When Pb substituting for Cr (site 1 of 2) in MnCr2GeTe6 in R3 (1 in 6) is calculated with DFT-PBEsol, the N(E) within ~0.4 eV of E_F is 0.464 states/eV per atom, the spin polarisation of the electronic states near the Fermi level is 25.66 %, the total spin magnetic moment of the cell is 23.34 μ_B and the maximum atom-resolved spin moment is 3.369 μ_B.

When a neutral Al vacancy in WMo2Al in Fm-3m (32-atom cell) is calculated with DFT-PBEsol, the N(E) within ~0.4 eV of E_F is 0.869 states/eV per atom.

We ran DFT-r2SCAN on a Ni substitutional on Pt (Ni_Pt) (site 3 of 5) in CoPt5 in Amm2, No. 38 (1 out of 30) and found that its N(E) within ~0.4 eV of E_F is 1.024 states/eV per atom, its spin polarisation of the electronic states near the Fermi level is -27.05 %, its total spin magnetic moment of the cell is 23.25 μ_B and its maximum atom-resolved spin moment is 2.283 μ_B.

We ran DFT-PBEsol on a neutral Au-site vacancy (V_Au) (next to 8 Au and 4 Cu) in Au5Ag2Cu in C2/m, No. 12 (32-atom host supercell) and found that its N(E) within ~0.4 eV of E_F is 0.284 states/eV per atom.